Simulation summary

When Ba3ZnO4 (R-3c) is calculated with r2SCAN, the energy of formation is -2.50 eV per atom.